amorphous HfO₂ with 2 Cl substituted for each O at 0.8 per nm², from the bare surface, recoil ejection of HfCl from the surface, outward-normal kick to the whole HfCl group incl. shared ligands, 5 Hf-O and 1 Cl-Hf bonds to the surface, Hf 1.50 Å below the highest atom, 1.19 nm² cell, 0 K
functional: r2SCAN
remark: a learned potential made the glass
avg. Bader charge (bonded O neighbors, pre-kick): -1.27 e